Simulation summary

Within PBEsol+DMFT, the RhCo3Pt(11-20) surface (R3m, no. 160) (film thickness 3.9 Å) is found to have a long-time d-shell moment in the paramagnet (maximum over sites) of 1.562 Bohr magnetons, a max. instantaneous d moment of 1.891 Bohr magnetons and a quasiparticle mass enhancement 1/Z of 3.446.